First-principles data

| Crystal | Symmetry | Functional | Magnetic moment [μB per atom] |
|---|---|---|---|
| CsLi4AlAs2S | Ibam | r2SCAN+rVV10 | 0.00 |
| La$_4$Mo$_6$O$_{23}$Te | P1 | r2SCANh | 0.00 |